compound & space group & method & epitaxial strain on sapphire(0001) (best symmetry-preserving lattice match) [%] & smallest supercell area matching sapphire(0001) to within 2% [Å²] & epitaxial strain on Si(001) (best simple symmetry-preserving lattice match) [%] & in-plane strain ε at the optimal simple epitaxial match with sapphire(0001) [%] \\
\hline
KNaFeAlO4 & P41 & r2SCAN+U & 1.9 & 59 & 1.9 & 1.9 \\